{"compound": "orthorhombic La₃YSb₄", "space_group": "Cmmm, No. 65", "method": "PBEsol", "density of states within about 0.2 eV of the Fermi level [states/eV per atom]": 0.146, "shear modulus (Hill average) [GPa]": 31.81, "Young's modulus (Hill average) [GPa]": 80.87, "Poisson's ratio (Hill average)": 0.271, "longitudinal speed of sound in a polycrystal [km/s]": 3.987, "transverse speed of sound in a polycrystal [km/s]": 2.234}
{"compound": "orthorhombic Mg₂Pd₂Al", "space_group": "Immm, No. 71", "system": "under uniaxial strain of +0.5% in the [001] direction", "method": "LAK", "density of states within about 0.2 eV of the Fermi level [states/eV per atom]": 0.358}
{"compound": "tetragonal LaLu₂Cu", "space_group": "P4mm, No. 99", "method": "PBEsol", "density of states within about 0.2 eV of the Fermi level [states/eV per atom]": 1.380, "mean Fermi velocity [10⁵ m/s]": 2.632}
{"compound": "MoRu4Co", "space_group": "R3", "system": "+0.8% biaxial strain in the (0001) plane", "method": "r²SCAN", "density of states within about 0.2 eV of the Fermi level [states/eV per atom]": 1.168, "energy relative to the unstrained cell [meV/atom]": 3.020, "mean in-plane stress, positive in tension [GPa]": 4.478}